First-principles data

With rev-vdW-DF2, we obtain for the N adatom on the stepped Ru(10-15) surface (adsorbate density 4.9 N nm⁻² (5/cell), lowest-energy position of the weakest-bound atom, remaining adsorbates on the surface) a z(N) − z(top atoms of clean surface) of 0.54 Å, a closest nitrogen–ruthenium contact distance of 1.91 Å, a r(N···N) to the closest other N in the layer of 4.63 Å and a Bader charge of the nitrogen atom of -0.82 e.